DFT results

formula  symmetry  system  functional  remark  ⟨v_F⟩ [10⁵ m/s]
cubic NaSn3  No. 221  [001] axis strained uniaxially by -2.4%  PBE  doubtful  7.098